When a free-standing 0.79 nm diameter [110] nanowire of Al3Zr in I4/mmm, tetragonal (D023, Al12Zr4 per 16-atom repeat) is calculated with PBEsol on rescaled r²SCAN geometries (remark: run without spin, though it may be magnetic), the density of states at the Fermi level is 0.659 states/(eV atom).

We ran RPBE on rescaled r²SCAN geometries on a free-standing 0.71 nm thick (0001) film of WC in P-6m2, hexagonal (thickness 5 atomic layers, two W-terminated surfaces, plus an ordered top-side O adlayer, areal density 6.8 at./nm²) and found that its DOS at E_F per conductor atom is 0.270 states/(eV atom).

We ran DFT-PBEsol on randomly placed Sn atoms on Si sites in CoSi2 in Fm-3m, cubic (concentration 18% on the silicon sublattice, 12.1 per 100 sites overall) and found that its density of states at the Fermi level is 0.36 states/(eV atom).

When a free-standing 2.9 nm thick (0001) film of Re in P63/mmc, hexagonal (thickness of 13 atomic planes) is calculated with RPBE on rescaled r²SCAN geometries (remark: a lower magnetic state may have been missed), the density of states at the Fermi level is 0.770 states/(eV atom).